DFT results

Compound & Symmetry & System & Functional & Calculated smallest direct gap [eV] \\
\hline
La$_2$CdSnO$_6$(001) slab & #14 & 9.0 Å thick layer & PBE0@PBE & 4.011 \\